DFT results

C$_4$H$_4$N$_8$O$_2$ (P2$_1$/c); r2SCAN+D3(BJ) (remark: without LO-TO splitting); highest phonon wavenumber at q = 0 (without LO–TO splitting) 3398 1/cm
FeRh$_2$Ge (iron rhodium germanide) (I4/mmm), 120° spiral magnetic order; DFT-LDA; total magnetic moment per atom 0.00 μ_B/atom; vs observed: FeRh2Ge (L21 type, tetragonally distorted, I4/mmm): saturation moment per atom = 0.547 μB (77 K, in 3 kOe field, may be unsaturated)
Sc$_5$Ge$_3$ (scandium germanide) (P6$_3$/mcm); r2SCAN meta-GGA; theoretical density 4.553 g cm⁻³; average nearest-neighbour interatomic distance 2.759 angstrom; cell length a 7.943 angstrom; c-axis lattice parameter 5.909 angstrom; ⟨d⟩ from the Ge site to its 11 NNs 2.999 angstrom; vs observed: a = 7.94, c = 5.88 Å (hexagonal)
Ga2SiSe (I-42d); r2SCAN+D3(BJ); CBM effective mass 0.19 m_0